Within hybrid DFT (HSE06), TlRhSnBr6 [P3, trigonal] is found to have a theoretical minimum direct band gap of 2.53 eV.